compound & space group & case & theory & remark & result \\
\hline
P42/nmc tetragonal HfO$_2$ containing 6.25% yttrium and 6.25% tantalum on the metal sites & - & in-plane lattice fixed to the polar phase's (001) plane at 0% biaxial strain, most stable orientation of this phase, one Hf$_{28}$Y$_2$Ta$_2$O$_{64}$ special quasirandom structure & GGA-PBEsol & the same calculation in r2SCAN+rVV10 missed its lab check; the tetragonal cell is distorted, and is tetragonal only on average; linear only in small fields & mean static k value at fixed strain 39.7; static permittivity normal to the film at fixed strain, with its fourfold axis in the film's plane 50.6; lowest eigenvalue of the clamped static dielectric tensor 20.6; intermediate principal value of the clamped static dielectric tensor 44.3; highest principal component of the static clamped-strain permittivity 54.1 \\
SnF(OH)(g) dissociating to SnF(g) and OH(g) & - & - & ωB97M-V//ωB97X-D3(BJ) & not checked against measurements & bond dissociation energy (BDE) at 0 K 4.10 eV \\
otherwise clean 2×1 surface of fully strained Si$_{0.5}$Ge$_{0.5}$(001) on Si, in-plane strain −2.0% & - & reaction PH* → P* + H* (decomposition of an adsorbed fragment; the group's H moves to a surface Si atom that is two bonds from its site) bridging the two atoms of one dimer (Si and Si), 2.36 nm² supercell & transition-state theory on rev-vdW-DF2//r2SCAN+rVV10 & r2SCAN+rVV10 missed its lab check on barriers; one random arrangement of the alloy; the path was followed in a higher electronic state & log10(k/s⁻¹) at 400 °C 6.1; log10(k/s⁻¹) at 600 °C 7.7; log10(k/s⁻¹) at 800 °C 8.7; log10(k/s⁻¹) at 1000 °C 9.3 \\
Si(100)-(2×1):H,NH$_2$ with one of each on every dimer and all NH$_2$ along the same edge of the row & - & surface Si atom (bonded to 3 Si, and to C of the adsorbate; 1.7 Å below the adsorbate-free surface's top heavy atom) beside reacted CO (turned into CH2NO (with NH2 from the slab, on Si)), at a coverage of 0.85/nm² & r2SCAN+rVV10 & other products may be lower & shortest Si-Si bond distance 2.36 Å; largest bonded Si–Si distance 2.41 Å; d(Si–C_ads) 1.94 Å \\
the gas-phase protolysis WCl5 + HN(CH3)2 → W(N(CH3)2)Cl4 + HCl & - & - & transition-state theory with Eckart tunneling on r2SCAN-D4//ωB97X-D3(BJ) & the same calculation in ωB97M-V missed its lab check on rates; strong spin-orbit coupling is left out & log₁₀[k$_∞$(100 °C)/(cm³ molec⁻¹ s⁻¹)] -16.1; log₁₀[k$_∞$(200 °C)/(cm³ molec⁻¹ s⁻¹)] -15.7; log₁₀[k$_∞$(300 °C)/(cm³ molec⁻¹ s⁻¹)] -15.4; log₁₀[k$_∞$(400 °C)/(cm³ molec⁻¹ s⁻¹)] -15.2 \\
C & Fd-3m & N on C's site next to O on C's site, in its lowest form at each charge & r²SCAN & - & donor level (+/0) above E$_v$ 1.79 eV; rate of change with pressure of E$_T$ − E$_V$ for the (+1/0) level 11 meV/GPa; pressure derivative of the (+1/0) level depth below the conduction-band minimum -6 meV/GPa \\
substitutional Sn at the Al site 2.1 Å below the Al/Ni-terminated NiAl(110) surface & - & - & BEEF-vdW on rescaled rev-vdW-DF2 geometries & the same calculation in rev-vdW-DF2 missed its lab check on pure metals & Sn-for-Al substitution energy vs. α-Sn(s) and Al(s) 1.61 eV; energy of segregation from the corresponding site 4.2 Å deep to this site (negative if favorable) -0.06 eV \\
HfF4 adsorbed on amorphous HfO2 with 6.7 OH per nm² & - & coverage 0.84 per nm², intact & r2SCAN+rVV10 & one small patch, and a learned potential made the glass & net QTAIM charge of the adsorbate -0.21 e; vacuum level shift upon adsorption 0.82 eV \\